At the PET-OMAD-S (machine-learned potential) level, Sc4PSe3 (Pm-3m, #221) (-1% biaxial strain in the (111) plane) shows a lowest zone-center optical phonon frequency (negative if imaginary) of 78.08 cm⁻¹.

At the PET-OMat-S (machine-learned potential) level, Cs2SnCd2Te4 (C2/m, #12) shows a formation energy of -0.68 eV per atom.

At the PBEsol level, In4BiSb2Se (I-42m, #121) shows an atomic volume of 35.2 A^3/atom.

At the r²SCAN level, WPdNi4 (F-43m, #216) shows a DOS near E_F (about ±0.2 eV) of 0.783 states/eV per atom, a polarization-averaged intraband plasma energy of 2.393 eV and a mean ρ_0 × λ over crystal directions of 19.39 10⁻¹⁶ Ω m².